## CaPdP2O7 (Imma), Li on Ca's site, in the growth that favours it most
r²SCAN with HSE06 band edges results
formation energy E_f of the defect with charge 0 for a Fermi level at the top of the valence band: 1.14 eV
formation energy E_f of the defect with charge -1 for a Fermi level at the top of the valence band: 1.28 eV

## orthorhombic ordered Cd₀.₂₅Zn₀.₇₅O (Pmn2₁, no. 31), substitutional nickel on the zinc site (Ni_Zn), 2a (0, 0.82, 0.5)
r²SCAN with HSE06 band edges results
remark: further charges may be stable
number of unpaired electrons in the +1 charge state: 3
number of unpaired electrons in the 0 charge state: 2

## scheelite-type LuVO4 (I41/a), interstitial H
r²SCAN with HSE06 band edges results
300 K emission peak width (FWHM) for capture of a VBM hole by the 0 charge state: 0.65 eV

## ZrSiO4 (I41/amd), Sn migration by the interstitial mechanism, zircon-type, charge +4
DFT (r2SCAN) results
remark: In r2SCAN a form with the displaced host atom further from the guest, or the host further rearranged, lies up to 0.6 eV below the lowest compact form
migration barrier height along [0 0 1]: 0.63 eV
upper bound on the 3D migration barrier: 1.39 eV

## BeAl2SiN4 (I-42m), Si vacancy
r²SCAN with HSE06 band edges results
(3+/4+) level relative to the valence band maximum: 0.99 eV
(3+/4+) level's depth below the conduction band minimum: 3.70 eV
(2+/3+) level relative to the valence band maximum: 1.19 eV
(2+/3+) level's depth below the conduction band minimum: 3.50 eV
(2-/-) level relative to the valence band maximum: 3.34 eV
(2-/-) level's depth below the conduction band minimum: 1.35 eV

## monoclinic ScVO₂(SeO₃)₂ (P2₁/c, no. 14), interstitial vanadium
r²SCAN with HSE06 band edges results
(4+/5+) level relative to the valence band maximum: 0.52 eV
(4+/5+) level's depth below the conduction band minimum: 3.43 eV
(3+/4+) level relative to the valence band maximum: 1.10 eV
(3+/4+) level's depth below the conduction band minimum: 2.85 eV
(2+/3+) level relative to the valence band maximum: 1.24 eV
(2+/3+) level's depth below the conduction band minimum: 2.72 eV

## CaMgCl4 (P2/m)
r²SCAN+rVV10 results
layer thickness z_max − z_min from atomic coordinates: 2.83 Å
strain ε of the layer when freed from the bulk: 0.0 %
d_interlayer (bulk): 5.81 Å
shortest interatomic distance between layers: 3.64 Å

## MnPt (P4/mmm), (101) surface, ending in MnPt over MnPt
DFT (r2SCAN) results
vertical relaxation of surface platinum (negative towards the centre of the slab): -0.06 Å
vertical relaxation of surface manganese (negative towards the centre of the slab): 0.07 Å

## monoclinic BiSb₃Se₆ (P2₁/m, no. 11), selenium vacancy (V_Se), Wyckoff 2e, x = 0.59, y = 0.25, z = 0.91
r²SCAN+rVV10 with HSE06 band edges results
remark: further charges may be stable
(0/2+) level relative to the valence band maximum: 0.58 eV
(0/2+) level's depth below the conduction band minimum: 0.25 eV

## cubic Ba₂ScSbO₆ (Fm3̄m, no. 225), substitutional potassium on the barium site (K_Ba), growth conditions giving the lowest defect formation energy
r²SCAN with HSE06 band edges results
remark: further charges may be stable
formation energy E_f of the defect with charge +1 for a Fermi level at the top of the valence band: 1.92 eV
formation energy E_f of the defect with charge 0 for a Fermi level at the top of the valence band: 1.32 eV
formation energy E_f of the defect with charge -1 for a Fermi level at the top of the valence band: 1.85 eV

## (010)-oriented orthorhombic HfTiN surface (Cmmm, no. 65), top layer Hf, then Ti₂N₂
DFT (r2SCAN) results
WF: 3.58 eV

## AgAlTe₁.₂₅S₀.₇₅ (I4̄2d, no. 122), random-alloy phase
r²SCAN+rVV10 results
V/N: 26.4 Å^3/atom

## trigonal ordered Mg₀.₅Zn₀.₅O (P3m1, no. 156), interstitial oxygen (Oᵢ), growth conditions giving the lowest defect formation energy
r²SCAN with HSE06 band edges results
remark: further charges may be stable
formation energy ΔE_f with the Fermi level at the center of the bandgap: 2.79 eV

## monoclinic V₂O₃(SeO₃)₂ (P2₁/c, no. 14), substitutional fluorine on the oxygen site (F_O), Wyckoff 4e, x = 0.06, y = 0.54, z = 0.84
DD-RSH-CAM results
remark: further charges may be stable
(0/+) level relative to the valence band maximum: 2.48 eV
(0/+) level's depth below the conduction band minimum: 2.18 eV

## PbAs2O6 (P-31m), Mo on As's site, in the growth that favours it most
r²SCAN with HSE06 band edges results
formation energy E_f of the defect with charge +1 for a Fermi level at the top of the valence band: -0.48 eV
formation energy E_f of the defect with charge 0 for a Fermi level at the top of the valence band: 1.18 eV
formation energy E_f of the defect with charge -1 for a Fermi level at the top of the valence band: 4.49 eV

## monoclinic Al₂Te₅ (C2/m, no. 12), tellurium vacancy (V_Te), 4i, frac. coords. 0.41 0 0.12, growth conditions minimizing the defect's E_form
r²SCAN+rVV10 with HSE06 band edges results
remark: further charges may be stable
formation energy ΔE_f with the Fermi level at the center of the bandgap: 1.20 eV